According to r2SCAN, the Sc<sub>2</sub>Zr<sub>3</sub>N<sub>4</sub>(10-13) surface (P-3m1) has a surface energy of 1.45 J/m².
At the r2SCAN level, Ba<sub>2</sub>LaBiO<sub>6</sub> (C2/m) shows a shear modulus of 43 GPa and a Young's modulus of 115 GPa.
According to r2SCAN, the YCo<sub>3</sub>Ni<sub>2</sub>(0001) surface (P6/mmm) (slab: large) has an adsorption energy of O by r2SCAN of -1.733 eV.
According to r2SCAN, Hf<sub>6</sub>AlN (R-3) has a shear modulus of 58 GPa and a Young's modulus of 151 GPa.
According to r²SCAN+rVV10, Mg<sub>2</sub>GeO<sub>4</sub> (Imma) has a net moment of 0.00 μB per atom.
According to r2SCAN, the Ti<sub>2</sub>ZnAl<sub>3</sub>(100) surface (Cmmm) has a surface energy of 1.85 J/m².
At the HSE06+D3 level, ordered In<sub>0.875</sub>Al<sub>0.125</sub>As (F-43m) shows a calculated band gap with spin-orbit coupling of 0.75 eV, a density of 5.58 g/cm³ and an energy above competing phases of 9 meV/atom.
According to r2SCAN, the C49 TiSi<sub>2</sub>(111) surface has a work function of 4.32 eV. In the lab, TiSi2 (Fddd) shows a work function of 3.95 eV.